DFT results

According to DFT (r2SCAN), the (100) surface of Pd2AgCd [I4/mmm] has an electron work function of 4.54 eV. According to DFT (r2SCAN), InScS2 [R-3m] has a density ρ of 4.10 g/cc, a ΔE vs. competing phases of 49 meV per atom and a crystal binding energy relative to isolated atoms of 4.57 eV atom⁻¹. According to DFT (r2SCAN), VSe (vanadium monoselenide) [P63/mmc] has a MFP below which phonons contribute 50% of κ_lat at 300 K (r²SCAN, BTE) of 24.0 nm, a four-phonon scattering fraction for heat-carrying modes at 300 K from the Boltzmann transport equation with r2SCAN of 10.5 % and a lattice thermal conductivity enhancement on isotopic purification at 300 K (r2SCAN) of 6.1 %. At the r2SCAN+rVV10 level, HfPtS4 [P2/m] shows an average volume per atom of 20.7 Å³ per atom. According to r2SCAN+DMFT at 600 K with no U on the anions, V4MgLiN6 [P6322] (double counting: following, bands: r2scan, kelvin: 600, wavelength: 5000) has a computed paramagnetic-state gap in the dynamical mean-field theory calculation of optical properties of 0.0 eV, a R(5000 nm) from DMFT of 80 %, a DMFT absorption coefficient at 5000 nm of 19.4 per μm, an optical spectral weight ratio SW_DMFT/SW_band (0.5 eV cutoff) of 102 %, an α_sol (flat surface, DMFT) of 57 % and a DMFT-calculated visible light transmission (VLT) through a 10 nm metal layer of 38 %. At the derived from AMSET without the carriers' screening of phonons (r2SCAN's bands fitted to HSE06's, with spin-orbit coupling), and from the phonons' Boltzmann equation (r2SCAN+rVV10) level, ScSiSe3 [R-3] (temperature: 300) shows a maximum figure of merit zT under electron doping at 300 K based on the computed lattice thermal conductivity of 0.04. At the hybrid DFT (HSE06) level, hexagonal zinc indium sulfide [P-3m1] shows a m*_DOS,h (HSE06) of 6.91 m0, a HSE06 electron DOS mass of 0.28 m0, a hole Fermi surface complexity factor (HSE06) of 2.9, a minimum effective mass of holes over all directions at the HSE06 level of 2.31 m0, a minimum same-k energy spacing between the topmost valence band and the next near the valence band maximum in HSE06 of 0.04 eV and an assured hole complexity factor calculated with the HSE06 hybrid functional of 0.8. At the DFT (r2SCAN) level, Pd2Y2O7 [Fd-3m] shows an ε_∞ (r2SCAN) of 7.90.